Computed values

Al7P2As5 in Imm2 | DD-RSH-CAM | calculated widest gap near the Fermi level: 2.097 eV | calculated gap between filled and empty levels: 2.097 eV
HfSn2S6 in C2/m | MACE-MPA-0+D3(BJ) (machine-learned potential) | lowest optical phonon at the zone centre (negative if imaginary): 44.54 cm⁻¹
beta-Y2NCl3 in C2/m | r2SCAN | lattice constant a: 15.78 Å | lattice constant b: 3.826 Å | lattice constant c: 10.53 Å | density: 3.604 g/cm³ | mean distance to the nearest neighbour: 2.503 Å | β of the conventional cell: 120.2 °
cubic inverse perovskite Ba3NSn, bismuth incorporated on the tin sublattice, 1 in 8 | r2SCAN+SOC | density of states within about 0.4 eV of the Fermi level: 1.049 states/eV per atom
BaY2O4 (barium yttrium oxide) in Fd-3m, cubic | HSE06 | shear modulus (Hill average): 36.98 GPa | Young's modulus (Hill average): 99.98 GPa | elastic constant C11: 142.7 GPa | elastic constant C12: 97.41 GPa | elastic constant C44: 51.35 GPa | Poisson's ratio (Hill average): 0.352; vs experimental value: BaY2O4 (orthorhombic, Pnma): Young's modulus 108 GPa
C2Sc2Ta in C2/c, monoclinic | MS-B86bl (remark: doubtful: it includes the strain energy of another functional's geometry) | formation energy: -0.63 eV per atom
Ba2Ge4PdPt3 in P-4m2, tetragonal, neutral vacant platinum site (4-fold site), 30-atom cell | HSE06 | density of states within about 0.4 eV of the Fermi level: 0.443 states/eV per atom
GaVZn2 in P4/mmm, tetragonal | HSE06 | volume: 13.9 Å³ per atom
half-Heusler HfPbPt | LDA (remark: doubtful: it includes the strain energy of another functional's geometry) | formation energy: -0.70 eV per atom
Ca2SCl2 in R-3m, O substituting for S, 1 in 7 | rev-vdW-DF2 | substitution energy: -0.69 eV
In4ScY3 in P4/mmm, tetragonal, (110) facet, 5.1 Å film | AM05 | density of states within about 0.2 eV of the Fermi level: 1.208 states/eV per atom
ClScSe, sheet | r2SCAN | lattice constant a: 3.758 Å | lattice constant b: 5.370 Å | height between the outermost atoms: 5.477 Å